{"formula": "α-cristobalite SiO2(101) with a single-silanol density of 4.9 nm⁻²", "case": "reaction O-H* + In(acac)3 → O-In(acac)2* + Hacac (first ligand exchange), 1.63 nm² cell", "xc": "r²SCAN+rVV10", "saddle-point distance R(H···O) of the bond formed in the reaction [angstrom]": 1.24, "saddle-point distance R(In···O) of the bond formed in the reaction [angstrom]": 2.18, "saddle-point distance R(O···H) of the bond broken in the reaction [angstrom]": 1.18, "transition-state In-O bond length, shorter of the two bonds broken [angstrom]": 2.18, "transition-state In-O bond length, longer of the two bonds broken [angstrom]": 3.48, "lower bound on the magnitude of the TS imaginary frequency [cm-1]": 358}